Simulation summary

At the B3LYP-D4/C-PCM level, the first transition state in the aqueous cleavage of the Zn-O bond of Zn(OH)(H2O)2-OZn(OH)(H2O)2 (a cluster model of an oxide of In, Ga, Zn or Sn, such as IGZO or ITO) by oxalic acid (3 further explicit waters, etchant at 1 mol/L, a path on which the metal first binds the new group; at this point: Zn-O forms) shows a length of the Zn–O bond to the leaving group of 1.929 Å, a magnitude of the imaginary wavenumber of 91 cm^-1, a r(Zn–O, forming) of 2.739 Å and an angle of the bond being formed to the leaving-group bond of 82 degrees.
According to B3LYP-D4/C-PCM, the second intermediate in the aqueous cleavage of the Zn-O bond of Zn(OH)(H2O)2-OGa(OH)2(H2O) (a cluster model of an oxide of In, Ga, Zn or Sn, such as IGZO or ITO) by HF2⁻ (3 further explicit waters, etchant at 1 mol/L, a path on which the metal first binds the new group; at this point: with the bond whole and a new group other than water on the metal) has a length of the Zn–O bond to the leaving group of 1.981 Å.
According to B3LYP-D4/C-PCM, the intermediate in the aqueous cleavage of the Zn-O bond of Zn(OH)(H2O)2-OZn(OH)(H2O)2 (a cluster model of an oxide of In, Ga, Zn or Sn, such as IGZO or ITO) by HCl (3 further explicit waters, etchant at 1 mol/L, its parts already together, a path on which the metal first binds the new group; at this point: with the bond whole and a new group other than water on the metal) has a length of the Zn–O bond to the leaving group of 1.990 Å, a Zn–Cl bond distance (new bond) of 2.266 Å and a new bond–leaving group bond angle of 116 degrees.
At the B3LYP-D4/C-PCM level, the intermediate in the aqueous cleavage of the Zn-O bond of Zn(OH)(H2O)2-OZn(OH)(H2O)2 (a cluster model of an oxide of In, Ga, Zn or Sn, such as IGZO or ITO) by H2SO4 (3 further explicit waters, etchant at 1 mol/L, its parts already together, a path on which the metal first binds the new group; at this point: with the bond whole and a new group other than water on the metal) shows a length of the Zn–O bond to the leaving group of 1.982 Å.
At the B3LYP-D4/C-PCM level, the second transition state in the aqueous cleavage of the Zn-O bond of Zn(OH)(H2O)2-OZn(OH)(H2O)2 (a cluster model of an oxide of In, Ga, Zn or Sn, such as IGZO or ITO) by Cl⁻ (3 further explicit waters, etchant at 1 mol/L, a path on which the metal first binds the new group; at this point: Zn-O breaks and H transfer) shows a length of the Zn–O bond to the leaving group of 2.824 Å and a magnitude of the imaginary wavenumber of 77 cm^-1.